HSE06 run on C interstitial near the SiO2/4H-SiC(1-100) interface, in a-SiO2, 5.1 Å from interface 2, bonded to 1 O + 1 Si for q = +2 and 1 O + 2 Si for q = -2 (remark: one site in one model) finished: total spin magnetization in charge state 0 = 0.00 μB, nearest-neighbour distance of the C atom (C–O), q = 0 = 1.214 angstrom, IAO charge of the C atom, charge state 0 = -0.18 e
HSE06 run on interstitial fluorine near the Si(001)/SiO2 interface (model 2), bonded to 2 Si (charge +1) or 1 Si (charge -1), 1.3 Å into Si from interface 1 (remark: one site in one model; the defect moves or rebonds away from this site) finished: total spin magnetization in charge state 0 = 1 μB, nearest-neighbour distance of the F atom (F–Si), q = 0 = 1.605 angstrom, IAO charge of the F atom, charge state 0 = -0.54 e, largest local magnetic moment by Hirshfeld analysis, on Si, charge state 0 = 0.54 μB
HSE06 run on a regular Si atom (as a self-trapping site) near the interface of HfO2/SiO2 on Si(001), 0.2 Å into the amorphous HfO2 from interface 2, the first interface of SiO2 with HfO2, at a site bonded to 4 O (remark: one site in one model) finished: total spin magnetization in charge state 0 = 0.00 μB